Compound; Space group; System; Functional; Remark; Result
orthorhombic AtCl₃; Cmc2₁; -; rVV10; -; atomic volume 30.8 Å³/atom
monoclinic ScHf₅C₆(010) surface; C2/m; 4.9 Å film; hybrid DFT (HSE06); doubtful: it includes the strain energy of another functional's geometry; E_surf 4.05 J/m^2
MnS6F2; C2/m; -; r2SCAN+D3(BJ); not the ground state; ΔE_f -0.86 eV per atom
monoclinic Mg₂Pb₃S₃Se₂; Cm; neutral vacancy on the Pb sublattice (site 1 of 3), 30-atom cell; DFT (r2SCAN); -; "average outward displacement of the defect's nearest neighbors 0.082 Å; maximum displacement of a host atom from its unrelaxed position 0.183 Å"
orthorhombic RhPt₂B(100) surface; Pmmn; 6.9 Å film; r2SCAN+SOC; -; N(E) within ~0.2 eV of E_F 0.757 states/eV per atom
tetragonal AgIn₂Sn₂; I4mm; -; PET-OMat-S (machine-learned potential); -; "elastic stiffness constant C11 66.60 GPa; elastic stiffness constant C12 25.68 GPa; elastic stiffness constant C13 40.42 GPa; elastic stiffness constant C33 51.43 GPa; elastic stiffness constant C44 0.29 GPa"
γ-Si₃N₄; Fd3̄m; Rh-for-Si substitution (4-fold site), 16.7% Rh; TASK; doubtful: the moment doesn't fit the electron count, so bands are partly filled on this k-mesh; "net spin magnetisation per cell 0.758 μB; largest atomic spin magnetic moment 0.551 μB"
monoclinic K₂NaAu₃C₆; C2/m; -; DFT (PBEsol); doubtful; computed bandgap 1.56 eV
tetragonal WCo₃Al₂(110) surface; P4/mmm; 3.9 Å film; DFT (r2SCAN); -; E_surf 2.45 J/m^2
monoclinic AlB₃P₃As; Pm; Se-for-As substitution, 1 in 8; DFT (PBEsol); -; substitutional energy 0.91 eV
chalcopyrite-type CuPN₂; -; Rh-for-P substitution, 6.25% Rh; MGGAC; -; "computed largest energy gap near the Fermi level 1.219 eV; computed HOMO-LUMO energy gap ΔE_HL 0.762 eV"
stannite Cu₂HgGeTe₄(100) surface; I4̄2m; 12.3 Å film; HSEsol+SOC; -; ionization potential (IP) 4.95 eV